Simulation summary

With DFT (PBEsol), we obtain for BaAl2Te4 (barium aluminum telluride) (I422, no. 97) a calculated smallest direct gap of 1.642 eV. Calculations on the (010) surface of Sc3Al2N5 (Immm) (6.6 Å film) with DFT (PBE) yield a calculated smallest direct gap of 0.958 eV.